Computed values

* freestanding Hf₀.₅Zr₀.₅O₂ membrane with (100) faces and 6 cation layers, derived from the polar oIII polymorph (Pca2_1), P along c, Hf/Zr alternating planes, 1×2, bare, 2×Nd_Hf and 1×V_O per 51 Å² cell, dopants in cation layer 2 from the undoped film's lower-vacuum-level face: r2SCAN+rVV10 (remark: not checked against measurements; the doped film is only metastable) mean effective coordination number of Nd 6.05, mean bond length of Nd 2.363 Å, mean Bader charge of Nd 2.13 e, shortest distance from Nd to Nd 3.53 Å, shortest distance from Nd to O vacancy 2.01 Å, mean change in the bond vectors far from the dopants 0.02 Å